Within harmonic transition-state theory on optB88-vdW//rev-vdW-DF2, the reaction Ir(Me-amd)* + O* → Ir(CH3NC(CH3)NCH2)* + OH* on Ir(111) (Me-amd: N,N'-dimethylacetamidinate) (remark: the same calculation in rev-vdW-DF2 missed its lab check on barriers) is found to have a log10 of the forward rate constant in s⁻¹ (200 °C, per site at unit coverages) of -0.2, a log10 of the forward rate constant in s⁻¹ (300 °C, per site at unit coverages) of 2.0, a log10 of the forward rate constant in s⁻¹ (400 °C, per site at unit coverages) of 3.6 and a log10 of the backward rate constant in s⁻¹ (300 °C, per site at unit coverages) of 4.4.

the reaction H2O* + I* → HI* + OH* on Mo(321) was studied in harmonic transition-state theory on RPBE//rev-vdW-DF2, where its log10 of the forward rate constant in s⁻¹ (200 °C, per site at unit coverages) equals 1.5, its log10 of the forward rate constant in s⁻¹ (300 °C, per site at unit coverages) equals 3.3, its log10 of the forward rate constant in s⁻¹ (400 °C, per site at unit coverages) equals 4.6 and its log10 of the backward rate constant in s⁻¹ (300 °C, per site at unit coverages) equals 9.6.

Within harmonic transition-state theory on r2SCAN+rVV10//rev-vdW-DF2, the reaction Mo(NH)(OH)Cl* → Mo(NH)(OH)* + Cl* on Mo/N-terminated β-Mo2N(001) (remark: the same calculation in rev-vdW-DF2 missed its lab check on barriers) is found to have a log10 of the forward rate constant in s⁻¹ (200 °C) of 11.4, a log10 of the forward rate constant in s⁻¹ (300 °C) of 11.6, a log10 of the forward rate constant in s⁻¹ (400 °C) of 11.7 and a log10 of the backward rate constant in s⁻¹ (300 °C, per site at unit coverages) of 9.7.

Within harmonic transition-state theory on r2SCAN+rVV10//rev-vdW-DF2, cyclo[C(CH2CH3)(O)CHCHCHCHCH]* → cyclo[C(CH2CH3)(O)CHCCHCHCH]* + H* on Ru(0001) (remark: the same calculation in rev-vdW-DF2 missed its lab check on barriers) is found to have a log10 of the forward rate constant in s⁻¹ (200 °C) of 5.7, a log10 of the forward rate constant in s⁻¹ (300 °C) of 7.0, a log10 of the forward rate constant in s⁻¹ (400 °C) of 8.0 and a log10 of the backward rate constant in s⁻¹ (300 °C, per site at unit coverages) of 8.2.

the surface reaction TiF3_ad → TiF2_ad + F_ad on Si-precovered, Si-terminated C54-TiSi2(111) (8.8 Si_ad nm⁻²) (slab area 1.36 × 10⁻¹⁴ cm² per cell) was studied in harmonic transition-state theory on RPBE//rev-vdW-DF2, where its log10 of the forward rate constant in s⁻¹ (200 °C) equals 5.8, its log10 of the forward rate constant in s⁻¹ (300 °C) equals 6.9, its log10 of the forward rate constant in s⁻¹ (400 °C) equals 7.6 and its log10 of the backward rate constant in s⁻¹ (300 °C, per site at unit coverages) equals 7.4.

Within harmonic transition-state theory on rev-vdW-DF2, the reaction Mo(cyclo[CCHCHCHCHCH])(C6H6)* → Mo(C6H6)* + cyclo[CCHCHCHCHCH]* on Si-terminated tetragonal MoSi2(112) (remark: this method missed its lab check on barriers; the path may rise further; only an estimate, as no saddle converged) is found to have a log10 of the forward rate constant in s⁻¹ (200 °C) of 5.4, a log10 of the forward rate constant in s⁻¹ (300 °C) of 6.7, a log10 of the forward rate constant in s⁻¹ (400 °C) of 7.6 and a log10 of the backward rate constant in s⁻¹ (300 °C, per site at unit coverages) of -6.2.

Al(CH3)3Cl(a) → Al(CH3)2Cl(a) + CH3(a) at the Al-terminated RuAl(100) surface was studied in harmonic transition-state theory on optB88-vdW//rev-vdW-DF2 (remark: the same calculation in rev-vdW-DF2 missed its lab check on barriers; an adsorbate has partly split; only an estimate, as no saddle converged), where its log10 of the forward rate constant in s⁻¹ (200 °C) equals 9.4, its log10 of the forward rate constant in s⁻¹ (300 °C) equals 10.1 and its log10 of the forward rate constant in s⁻¹ (400 °C) equals 10.5.

Within harmonic transition-state theory on r2SCAN+rVV10//rev-vdW-DF2, CH3CHCH2* dissociation to CH2CHCH2* + H* at the (111) surface of nickel (remark: the same calculation in rev-vdW-DF2 missed its lab check on barriers) is found to have a log10 of the forward rate constant in s⁻¹ (200 °C) of 8.0, a log10 of the forward rate constant in s⁻¹ (300 °C) of 8.9, a log10 of the forward rate constant in s⁻¹ (400 °C) of 9.5, a log10 of the backward rate constant in s⁻¹ (300 °C, per site at unit coverages) of 5.4 and a log10 of the reaction probability per collision from the gas (300 °C) of 0.0.

the reaction AlH3* + CuCl* → AlH3Cl* + Cu* on Al-terminated θ-CuAl2(001) was studied in harmonic transition-state theory on RPBE//rev-vdW-DF2 (remark: the saddle is only one stage's, and another may be higher; DFT didn't follow the whole path), where its log10 of the forward rate constant in s⁻¹ (200 °C, per site at unit coverages) equals 8.0, its log10 of the forward rate constant in s⁻¹ (300 °C, per site at unit coverages) equals 8.9 and its log10 of the forward rate constant in s⁻¹ (400 °C, per site at unit coverages) equals 9.6.

the reaction AlI* + H* → Al* + HI* on Al/Co-terminated CoAl(110) was studied in harmonic transition-state theory on rev-vdW-DF2 (remark: this method missed its lab check on barriers; no saddle, and the path may rise further), where its log10 of the forward rate constant in s⁻¹ (200 °C, per site at unit coverages) equals -9.0, its log10 of the forward rate constant in s⁻¹ (300 °C, per site at unit coverages) equals -5.0 and its log10 of the forward rate constant in s⁻¹ (400 °C, per site at unit coverages) equals -2.1.

Within harmonic transition-state theory on RPBE//rev-vdW-DF2, the reaction CHNH2* → CNH2* + H* on Al/Ni-terminated NiAl(110) is found to have a log10 of the forward rate constant in s⁻¹ (200 °C) of 7.0, a log10 of the forward rate constant in s⁻¹ (300 °C) of 8.4, a log10 of the forward rate constant in s⁻¹ (400 °C) of 9.3 and a log10 of the backward rate constant in s⁻¹ (300 °C, per site at unit coverages) of 6.6.

CH3C(O)CHCHCHCH* dissociation to CH2C(O)CHCHCHCH* + H* at the (111) surface of rhodium was studied in harmonic transition-state theory on rev-vdW-DF2 (remark: this method missed its lab check on barriers), where its log10 of the forward rate constant in s⁻¹ (200 °C) equals 9.0, its log10 of the forward rate constant in s⁻¹ (300 °C) equals 9.7, its log10 of the forward rate constant in s⁻¹ (400 °C) equals 10.2 and its log10 of the backward rate constant in s⁻¹ (300 °C, per site at unit coverages) equals 6.6.